DFT results

At the r2SCAN on HSE06 geometries level, Mg on Hf's site next to Ti on Hf's site in monoclinic HfO2 [P21/c] (charge -1, spin 1/2, about C1 symmetry, nucleus: Ti with 7 O at 1.78 to 2.40 Å, part of the defect, 4.2 Å from the atom with the most spin) (remark: not checked against measurements; this charge is never the stable one) shows a quadrupole coupling eQVzz/h of ⁴⁷Ti of -20.6 MHz. At the PBEsol on HSE06 geometries level, the Tc_{Ti} defect in antiferrodistortive strontium titanium trioxide (charge 0, spin 3/2, about C1 symmetry, nucleus: Ti with 6 O at 1.88 to 2.05 Å, 3.9 Å from the atom with the most spin, mean of 3 alike) (remark: not checked against measurements; some of the distortion may be the host's own) shows a quadrupole coupling eQVzz/h of ⁴⁷Ti of 3.11 MHz. At the r2SCAN on HSE06 geometries level, N_{O}-Ti_{In} in bixbyite diindium trioxide [Ia3̄, No. 206] (charge +3, spin 1/2, on the In site with 6 O at a mean 2.19 Å, about C1 symmetry, nucleus: Ti with 5 O at 1.94 to 2.00 Å and 1 N at 1.97 Å, part of the defect, 1.97 Å from the atom with the most spin) (remark: not checked against measurements) shows a quadrupole coupling eQVzz/h of ⁴⁷Ti of 44.6 MHz. According to DD-PBE0 on HSE06 geometries, the Co_{Ti} defect in rutile (titanium(IV) oxide) (charge 0, spin 1/2, about C1 symmetry, nucleus: Ti with 6 O at 1.88 to 2.01 Å, 3.5 Å from the atom with the most spin) (remark: not checked against measurements; a lower, rearranged state exists) has a quadrupole coupling eQVzz/h of ⁴⁷Ti of -21.6 MHz. According to r2SCAN on HSE06 geometries, Mg_{Zr}-Ti_{Zr} in monoclinic zirconium(IV) oxide [P2₁/c, No. 14] (charge -1, spin 1/2, about C1 symmetry, nucleus: Ti with 7 O at 1.78 to 2.51 Å, part of the defect, 4.22 Å from the atom with the most spin) (remark: not checked against measurements; this charge is never the stable one) has a quadrupole coupling eQVzz/h of ⁴⁷Ti of 21.0 MHz. At the DD-PBE0 on HSE06 geometries level, Li on Mg's site next to Ti on Mg's site in MgO [Fm-3m] (charge 0, spin 1/2, about Cs symmetry, nucleus: Ti with 6 O at 1.97 to 2.13 Å, part of the defect and with the most spin) (remark: not checked against measurements) shows a quadrupole coupling eQVzz/h of ⁴⁷Ti of 36.6 MHz. At the PBEsol on HSE06 geometries level, P_{Si}-Ti_{Si} in beta-trisilicon tetranitride (charge -2, spin 1/2, about C1 symmetry, nucleus: Ti with 4 N at 1.93 to 1.99 Å, part of the defect and with the most spin) (remark: not checked against measurements) shows a quadrupole coupling eQVzz/h of ⁴⁷Ti of -58.1 MHz. At the r2SCAN on HSE06 geometries level, Si on Al's site next to Ti on Al's site in wurtzite AlN [P63mc] (charge +1, spin 1/2, about C1 symmetry, nucleus: Ti with 4 N at 1.95 to 2.06 Å, part of the defect and with the most spin) (remark: not checked against measurements) shows a quadrupole coupling eQVzz/h of ⁴⁷Ti of 30.7 MHz. According to DD-PBE0 on HSE06 geometries, Ti_{Hf}-Hᵢ in tetragonal HfSiO₄ (hafnium(IV) silicate) [I4₁/amd, No. 141] (charge 0, spin 1/2, about C1 symmetry, nucleus: Ti with 8 O at 2.03 to 2.33 Å, part of the defect and with the most spin) (remark: not checked against measurements) has a quadrupole coupling eQVzz/h of ⁴⁷Ti of 71.5 MHz.